G0W0 with spin-orbit coupling predicts that VRb2CsSe3S [Pnma] has a theoretical band-gap energy of 2.94 eV.